First-principles data

Compound; System; Theory; Remark; Lower bound on the imaginary frequency of the transition state [cm⁻¹]
α-cristobalite SiO₂ cut along the (101) plane and hydroxylated to 4.9 Q³ Si–OH groups per nm²; "etch step (*O)3Ti(OH) + HF(g) + H2O(g) → (*O)3TiF + H2O(g) + H2O(g) (HF replacing OH, with H2O as the proton's relay; Ti in place of the reacting Si atom), 1.63 nm² surface cell"; r²SCAN+rVV10; "the saddle covers only a later part of the step; so low a frequency is only rough"; 90
Si(100)(2×1) with two H atoms per dimer (one on each Si); "etch step (*O)(*Si)(*SiH)SiH + HCl(g) → (*Si)(*SiH)SiHCl + *OH (HCl breaking the Si-O back bond; O inserted in one of its back bonds), 1.18 nm² surface cell"; r²SCAN+rVV10; so low a frequency is only rough; 82